Calculated properties

DFT (r2SCAN) predicts that Rb2GeF2Cl4 (space group I4/mmm) (remark: without LO-TO splitting) has a maximum zone-center phonon frequency (no LO-TO splitting) of 608 1/cm. DFT (r2SCAN) gives Al$_3$PtTaTi (space group Amm2, #38) an e-ph coupling constant of 0.275 and a conduction-electron mean free path at 300 K of 9.627 nm. DFT-PBEsol predicts that SbTaO$_4$ (space group Cmc2$_1$, #36) has a m$_e$* of 1.26 m₀. PET-OMAD-S+D3(BJ) (machine-learned potential) predicts that SrBa$_2$Cl$_6$ (space group P$\bar{6}$2m, #189) (+1.5% shear, axes [1$\bar{1}$00] and [0001]) has a ΔE vs. the undeformed cell of 0.412 meV per atom and a shearing stress of 0.342 GPa.